Simulation summary

We ran r²SCAN on barium cobalt carbide (Ba3CoC4) (space group C2/m, no. 12) (remark: metallic, and in good metals electrons carry most of the heat) and found that its B/G is 2.41, its longitudinal sound velocity vL is 3.60 km s⁻¹, its transverse sound velocity is 1.86 km s⁻¹, its average sound speed v_avg is 2.08 km s⁻¹, its T_Debye is 224 K and its minimum phonon thermal conductivity is 0.53 W/(m K).
We ran r²SCAN+rVV10 on barium rhodium sulfide (Ba8Rh3S) (space group R-3m, no. 166) (remark: metallic, and in good metals electrons carry most of the heat) and found that its B/G is 2.04, its longitudinal sound velocity vL is 2.18 km s⁻¹, its transverse sound velocity is 1.19 km s⁻¹, its average sound speed v_avg is 1.32 km s⁻¹, its T_Debye is 113 K and its minimum phonon thermal conductivity is 0.21 W/(m K).